First-principles data

cubic aluminum phosphide
functional: GFN1-xTB (tight binding)
arithmetic mean of the Voigt and Reuss shear moduli: 35.17 GPa
Young's modulus (Voigt–Reuss–Hill average): 88.75 GPa
second-order elastic constant C11: 95.18 GPa
second-order elastic constant C12: 45.50 GPa
second-order elastic constant C44: 44.41 GPa
polycrystalline Poisson's ratio ν (Hill average): 0.262

TiSnS4 (P2/m), sheet, 1 layer
functional: r2SCAN+rVV10
E_vac − E_CBM: 6.35 eV